Calculated properties

Hg2BeTe3 (Cmc21), interstitial H | r²SCAN+rVV10 (remark: may include the filling of a band) | H–host binding energy for a single guest atom -1.76 eV
Sc3RhO (Cmcm), interstitial H | r²SCAN | H–host binding energy for a single guest atom 0.89 eV | relaxation volume of one H interstitial 1.5 Å3 | ΔM_tot of the cell on adding one H atom 0.00 μ_B